DFT results

Calculations on ordered Ge0.5Si0.5O2 (C2221, #20) (+0.5% biaxial strain in the (010) plane) with PBEsol yield a static dielectric constant κ of 4.8. Calculations on CuHgBeS3 (Imm2, #44) with MGGAC yield a calculated band gap of 0.00 eV. With WC, we obtain for Ga2Ca (P6/mmm, #191) a density of states within about 0.2 eV of the Fermi energy of 0.436 states/eV per atom and an average band velocity magnitude at E_F of 7.085 10⁵ m/s. With PBEsol, we obtain for NiFr2H4 (I4/mmm, #139) (at 3 GPa) a calculated minimum direct band gap of 1.242 eV. With r2SCAN, we obtain for FeNb3Zr (R3m, #160) a calculated band gap of 0.00 eV. Calculations on Ir3Ag3Co2 (Amm2, #38) with MACE-MPA-0 (machine-learned potential) yield a bulk modulus B_0 of 164 GPa. With HSE06, we obtain for Rb2KCs3O6 (Imm2, #44) a d_max from Rb to its first coordination shell of 3.122 Å. With SevenNet-0 (machine-learned potential), we obtain for Hf2CAs (P63/mmc) a lowest optical phonon frequency at Γ (imaginary shown as negative) of 54.80 cm-1.